DFT results

Task: estimate the r²SCANh result for YScN2 (space group Pmmn) (-0.75% biaxial strain in the (001) plane).
Answer: theoretical E_g (direct) 1.013 eV

Task: estimate the WC result for tetragonal Hf3Pt2Au (space group P4/mmm, no. 123).
Answer: density of states within about 0.2 eV of the Fermi energy 0.835 states/eV per atom